| compound | symmetry | case | functional | result |
|---|---|---|---|---|
| Sr-Sn compound Sr5Sn3 | I4/mcm | (001) face, half a layer of Sn termination above 2 Sr | r²SCAN | γ_surf 0.7 J/m2 |
| Sr2MgTeO6 | C2/m | (20-1) surface, ending in half a plane of Mg over SrO2, from the bulk band edges | r²SCAN | E_vac − E_VBM 4.6 eV |